Computed values

RuCoNi2Si8 [R3m], at 4 GPa; PBEsol; relative volume change -2.162 %